| Compound | Space group | Case | Functional | Remark | Result |
|---|---|---|---|---|---|
| clean GaAs(110) surface | - | Cl atom (bonded to Ga of the surface) of reacted Si2Cl6 (split into Cl5Si2 (on As) and Cl (on Ga)), coverage = 0.74/nm2 | PBEsol ΔSCF on r²SCAN+rVV10 geometries | not checked against measurements; other products may be lower | Cl 2p3/2 binding energy shift relative to Cl bonded to Si in gas-phase Si₂Cl₆ -3.49 eV |
| fluorinated m-HfO₂(1̄11) (18.3 F/nm²) | - | one impact of a neutral 50 eV Ar atom, 75° from the surface normal, b = 0.66 Å from F (1.8 Å above the top) and b = 1.29 Å from F (1.0 Å above the top), T_slab = 0 K, depth below the uppermost host atom, negative above | r²SCAN molecular dynamics | one trajectory, not a mean | slab kinetic energy at 0.8 fs 0.00 eV; slab kinetic energy at 5 fs 0.00 eV; slab kinetic energy at 9.2 fs 0.00 eV; slab kinetic energy at 13.4 fs 0.01 eV; slab kinetic energy at 17.6 fs 0.01 eV; slab kinetic energy at 21.8 fs 0.01 eV |
| ceria (CeO₂) | Fm3̄m | Co interstitial | HSE06 | a lower state may be missing; a further charge may be stable; this method missed its lab check | highest stable charge state 4 e; q_min (lowest stable charge state) 0.00 e |
| AlN | - | Y–O complex (Y(Al)–O(N)), charge 0, spin 1/2, about C1 symmetry, nucleus: Y with 4 N at 2.14 to 2.92 Å and 1 O at 2.22 Å, part of the defect, 2.99 Å from the atom with the most spin | DD-PBE0 on HSE06 geometries | this charge is never the stable one | local spin population from Voronoi analysis 0.229 electrons |
| amorphous Hf₂Si₂O₅N₂ with one added Co atom | - | charge state +1, ground-state site in each structural model, averaged over models | r2SCAN | a learned potential made the glass | Bader partial charge of cobalt 0.78 e; total magnetic moment 2 μB |
| amorphous indium gallium oxide with an atomic In:Ga ratio of 1:5 | - | O vacancy holding one H (charge -1; with two electrons trapped on metals) | r2SCAN | not checked against measurements; a learned potential made the glass; with the core hole its sign may differ; some sites may ionize in a larger cell; some sites aren't minima in HSE06; some sites include a lasting rearrangement of the glass; most sites are probably less stable than at charge +1 | scatter (1σ) of the initial-state O 1s binding-energy shift among 29 sites, each averaged over the O within 4 Å of the defect, relative to the same atoms without it 0.08 eV |
| h-BN | - | H–N complex (Hᵢ–N(B)), at the measured lattice, charge -2, spin 1/2, about C1 symmetry, nucleus: B with 3 N at 1.43 to 1.44 Å, 2.39 Å from the atom with the most spin | r²SCAN on HSE06 geometries | in a test radical the isotropic part was over 25% off the all-electron value | a_iso(¹¹B) 28.8 MHz; dipolar hyperfine coupling T of ¹¹B (A∥ = a_iso + 2T) 5.66 MHz |
| wurtzite Al₀.₇₅Y₀.₂₅N(0001) film sandwiched between N-terminated ZrN(111) electrodes under short-circuit conditions | - | rock-salt ZrN contacts strained to fit a film 8 cation layers thick, ordered alloy with the less common cation in zigzag chains, single polarization domain | r²SCAN+rVV10 | not checked against measurements; an electrode reconstructed; an interface reacted | P⊥ (E = 0, mid-film structure, vs. layered hexagonal) 111.8 μC/cm²; electric displacement D at the film center 109.6 μC/cm²; perpendicular strain ε⊥ at the centre of the film, measured from bulk with the same in-plane lattice -0.2 % |
| Ta2C | P-3m1 | interstitial Re | r2SCAN | - | partial charge on rhenium from Bader analysis -1.69 e; atomic magnetic moment of rhenium 0 μB; relaxation volume ΔV_rel 23.4 Å3; closest Re-Ta contact 2.43 Å; closest Re-C contact 2.43 Å |
| pristine Al(111) | - | ordered monolayer of the carboxylic acid C13H23F3O2 (R-COOH → RCOO* + ½ H2, R = 12,12,12-trifluorododecyl), 4.15 molecules/nm², 2 per cell | rev-vdW-DF2 | - | gauche defect count of the molecular tails 0 per cell; mean count of surface attachment bonds 2 per molecule; mean molecule–substrate oxygen–aluminum bond distance 1.93 Å |
| decomposition of adsorbed C₂H₂ to adsorbed CHC and adsorbed H on silicon-terminated HfSi(210) (indexed with b < c < a) | - | - | optB88-vdW//rev-vdW-DF2 | not checked against measurements | energy change of the surface reaction, each species adsorbed on its own 0.54 eV |
| Er-doped polar orthorhombic HfO₂ (Pca2₁) with Er on 6.25% of cation sites and charge-compensating vacancies on 1.56% of O sites | - | (111) film, equibiaxial strain -2%, one SQS realization (Hf₃₀Er₂O₆₃), lowest unconstrained path found for polarization switching in 32 f.u. | r²SCAN+rVV10 | not checked against measurements | polarization switching barrier 35.9 meV per formula unit |
| pristine TiC(100) | - | ordered monolayer of the carboxylic acid C5H10O2 (R-COOH → RCOO* + ½ H2, R = butyl), 5.36 molecules/nm², 1 per cell | rev-vdW-DF2 | this kind of calculation missed its lab check; such changes were mostly too negative | work function change upon coating -0.37 eV |
| amorphous In-Ga-Zn-O (In:Ga:Zn = 2:1:3) | - | Zn atom (bonded to 4 O and 1 H; to 5 O without the defect; 1.78 Å from the defect) at an O vacancy with one H 2.6 Å away (charge -1; as H on metal; the missing O was bonded to 3 In and 1 Zn; the metals nearest to the vacant site are In at 1.8 Å, Zn at 2.3 Å, In at 2.3 Å, In at 2.6 Å and Zn at 2.8 Å) | r2SCAN | such values missed their lab check; a learned potential made the glass; it may ionize in a larger cell; metals trap two of the electrons, and in HSE06 such forms are almost never as stable as charge +1 | electric quadrupole interaction constant C_Q(⁶⁷Zn) 17.8 MHz; EFG asymmetry parameter η 0.82 |
| GaN | - | Sc–Ca complex (Sc(Ga)–Ca(Ga)), charge 0, spin 1/2, about C1 symmetry, nucleus: Ga with 4 N at 1.93 to 1.95 Å, 3.36 Å from the atom with the most spin | HSE06 | the isotropic part lacks core polarization | ⁶⁹Ga principal hyperfine coupling constant (smallest in magnitude) -9.67 MHz; intermediate-magnitude principal value of the ⁶⁹Ga hyperfine tensor -11.1 MHz; principal value of A(⁶⁹Ga) with the greatest magnitude -11.5 MHz |
| N/CoSi₂(111) (Si-Co-Si trilayer termination) at 12.8 N nm⁻², from the clean surface | - | reaction NH3(g) → N(surface) + 3/2 H2(g), simulation cell with a 1.10 nm² cross-section parallel to the surface | rev-vdW-DF2//r²SCAN+rVV10 | not checked against measurements; a rebuilt layer, which a real surface needn't reach | integral reaction energy at this coverage, averaged from zero coverage -0.42 eV |